Calculated properties

ωB97X-D3(BJ) predicts that an intermediate of the gas-phase ligand exchange Ir(acac)(cod) + AlI3 → Ir(cod)I + Al(acac)I2 (singlet, with both the old and the new bonds; acac: acetylacetonate, cod: 1,5-cyclooctadiene) has an iridium–oxygen distance for the bond that the reaction cleaves of 2.12 angstrom, an Ir-O MBO (bond broken on reaction) of 0.32, an aluminum–iodine distance for the bond that the reaction cleaves of 2.58 angstrom, an Al-I MBO (bond broken on reaction) of 0.81, a distance between the Ir and I atoms that become bonded in the reaction of 2.68 angstrom and a Mayer bond order of the Ir–I bond formed in the reaction of 0.48. ωB97X-D3(BJ) gives the transition state of the gas-phase protolysis Ir(hfac)(CO)2 + HI → IrI(CO)2 + Hhfac (singlet path, step 1 of 2; Hhfac: hexafluoroacetylacetone (enol), hfac: hexafluoroacetylacetonate) an iridium–oxygen distance for the bond that the reaction cleaves of 2.06 angstrom, an Ir-O MBO (bond broken on reaction) of 0.75, a hydrogen–iodine distance for the bond that the reaction cleaves of 1.88 angstrom, a H-I MBO (bond broken on reaction) of 0.55, a distance between the Ir and I atoms that become bonded in the reaction of 2.93 angstrom and a Mayer bond order of the Ir–I bond formed in the reaction of 0.43. ωB97X-D3(BJ) gives an intermediate of the gas-phase silylation Ir(acac)(CO)2 + Si2Cl6 → Ir(SiCl3)(CO)2 + SiCl3OC(CH3)(CHC(CH3)(O)) (singlet, whose only reacting bonds are the old Ir-O and the new Ir-Si, off the path; acac: acetylacetonate) an iridium–oxygen distance for the bond that the reaction cleaves of 2.05 angstrom, an Ir-O MBO (bond broken on reaction) of 0.83, a length of the Si-Si bond cleaved in the reaction of 3.34 angstrom, a MBO(Si–Si), bond broken by the reaction of 0.09, a distance between the Ir and Si atoms that become bonded in the reaction of 2.37 angstrom and a Mayer bond order of the Ir–Si bond formed in the reaction of 0.82. ωB97X-D3(BJ) gives the gas-phase ligand exchange Ir(hfac)(CO)2 + AlCl3 → IrCl(CO)2 + Al(hfac)Cl2 (hfac: hexafluoroacetylacetonate) a distance between the Ir and O atoms of the reacting bond in the first reactant of 2.05 angstrom, a Mayer bond order in reactant 1 of the Ir–O bond involved in the reaction of 0.88, a first reactant's Hirshfeld charge on iridium of 0.10 e, a length of the reacting Al–Cl bond in the second reactant of 2.07 angstrom, a MBO(Al–Cl) for the reacting bond in the second reactant of 1.27 and an aluminum partial charge in reactant 2 (Hirshfeld scheme) of 0.54 e.